compound & symmetry & case & method & remark & result \\
\hline
Al$_3$Pt & Cmcm & (041)-oriented surface & r²SCAN & - & work function Φ 4.14 eV \\
AlGaMn$_4$C$_2$ & P-6m2 & - & r²SCAN & - & net spin moment 0.00 μB per atom \\
GaIn$_5$Pt$_3$K & Pmmn & (001)-oriented surface & r2SCAN+rVV10 & - & work function Φ 1.79 eV \\
half-Heusler FeTaSb & - & - & r2SCAN+rVV10 & - & shear modulus μ 101 GPa; Young's modulus of elasticity 259 GPa \\
Bi$_4$PbS$_7$ & P-3m1 & - & HSE06 with spin-orbit coupling & - & calculated energy gap 0.60 eV \\
Y18MnMo5O36 & No. 147 & - & r2SCAN+U & - & ρ 5.28 g cm⁻³; signed distance to the hull of all other phases (positive above) 5 meV per atom \\
Ga$_3$IO$_8$ & P-42$_1$m & - & r2SCAN+rVV10 & - & compression modulus 205 GPa \\
Zn3N2 & P-3m1 & face: (0 1 1) & r²SCAN & - & {011} Wulff area fraction 0.0 % \\
Au$_5$K$_2$Cs$_6$Br$_3$ & P4/mmm & - & r2SCAN+rVV10 & - & shear modulus μ 11 GPa; Young's modulus of elasticity 28 GPa \\
BiCs$_3$S$_4$ & Pnma & - & r²SCAN & - & average volume per atom 38.3 Å3/atom \\
GaMg$_2$Lu$_3$Ge$_2$O$_{12}$ & P1 & - & HSE & - & calculated energy gap 5.70 eV \\
B$_7$AsP$_6$ & C2 & - & HSE & - & calculated E$_g$ (direct) 2.42 eV; calculated E$_g$ (with SOC) 1.92 eV \\
Zn$_2$Ag$_2$Zr$_3$ & I4/mmm & - & r²SCAN & the magnetic order is undecided & net spin moment 0.05 μB per atom \\
Ni$_2$Nb$_3$Si & Cmcm & - & r²SCAN & - & ρ 7.91 g cm⁻³; signed distance to the hull of all other phases (positive above) 128 meV per atom; atomization energy per atom 5.88 eV per atom; total DOS at the Fermi energy 1.03 per eV per atom \\
NbNaN$_2$ & C2/c & - & r²SCAN & - & ρ 4.92 g cm⁻³; signed distance to the hull of all other phases (positive above) -146 meV per atom; atomization energy per atom 5.27 eV per atom \\
Ta$_{16}$Ca$_8$O$_{31}$ & Pm & - & r²SCAN & - & E$_{form}$ -2.85 eV per atom \\